DFT results

crystal; space group; system; method; remark; result
Ga₃InTe₂Se₂; P1, no. 1; -; r2SCAN+D3(BJ); -; volume 28.7 Å3/atom
YAcSr₂O₄I₂; Amm2, no. 38; -; r²SCAN; doubtful; reciprocal of the direction-averaged inverse hole effective mass 1.887 m₀
ordered MgS₀.₅Te₀.₅; I4̄2d, no. 122; (110) surface plane, 4.3 Å thick layer; HISS; -; ionization potential 6.99 eV
TiF; R-3m; sheet, 1 layer; r2SCAN+D3(BJ); -; electronic density of states near the Fermi level (within about 0.2 eV) 0.326 states/eV per atom
CuZr₂As₄; P4̄m2, no. 115; neutral Zr monovacancy, calculated in a cell of 28 atoms; r2SCAN+SOC; -; electronic density of states near the Fermi level (within about 0.4 eV) 0.318 states/eV per atom
Ti₄O; Pmmm, no. 47; neutral O monovacancy (site 1 of 3), calculated in a cell of 30 atoms; r²SCAN; -; "avg. 1NN radial relaxation around the defect (+ outward, − inward) 0.004 Å; maximum host-atom displacement 0.054 Å"
Pd₅ScS; P4/mmm, no. 123; -; r²SCAN; -; "a 3.989 Å; unit-cell parameter c 6.900 Å"
B20 NiSi; -; Zn at the Si position, 1 in every 16 substituted; DFT-LDA; doubtful: it includes the strain energy of another functional's geometry; substitution energy E_sub -0.89 eV
AuNi₄Hf; F4̄3m, no. 216; Co at the Ni position, 1 in every 16 substituted; r2SCAN+rVV10; -; substitution energy E_sub 0.57 eV
SrLi₂Na₂P₂; R3̄m, no. 166; (112̄0) surface plane, 8.8 Å thick layer; r2SCAN+D3(BJ)-ATM; -; surface energy 0.85 J m⁻²
Pb₃SnIr₄; Imm2, no. 44; -; MACE-MPA-0 (machine-learned potential); -; "transverse wave speed c_T in a polycrystalline solid 1.871 km/s; Debye temperature from elastic constants 225.8 K"
Al₅V; -; (101̄0)-oriented film, ~13 Å thick ({11-20} of the parent hexagonal lattice), outermost Al replaced by In; PBEsol+DMFT; -; "highest long-lived on-site d-electron moment in the paramagnetic (PM) phase 2.958 Bohr magnetons; instantaneous d-shell moment (maximum over sites) 3.281 Bohr magnetons"
TiHf₂N₃; P2₁/m, no. 11; (100) surface plane, 10.8 Å thick layer; r²SCAN; -; E_vac − E_F 3.93 eV
Ag₂Rb₄PAs; Amm2, no. 38; -; AM05; -; calculated VBM–CBM gap 1.08 eV
Cu₄Au₂Pt; I4/mmm, no. 139; neutral Cu self-interstitial, 28-atom supercell, referenced to the pure elements; HSE; doubtful: it includes the strain energy of another functional's geometry; E_form -0.43 eV
Pd₂ZrLa; -; (110)-oriented film, slab thickness of about 7 Å, surface indexed in the ordered cell; r²SCAN; -; calculated VBM–CBM gap 0.00 eV